Calculated properties

Calculations on a substitutional Ge impurity at the N site in wurtzite GaN (charge +2, spin 3/2, about C3v symmetry, nucleus: Ga with 3 N at 1.90 Å and 1 Ge at 2.39 Å, 2.39 Å from the atom with the most spin, mean of 3 alike) with DD-PBE0 on HSE06 geometries yield a ⁶⁹Ga quadrupolar coupling constant CQ of 53.2 MHz and a net unpaired spin inside the atomic Voronoi polyhedron of 0.136 electrons.